Simulation summary

NaFeBi<sub>2</sub>O<sub>6</sub> [R3, no. 146]
functional: PET-OMat-S (machine-learned potential)
mean atomic volume: 14 A^3/atom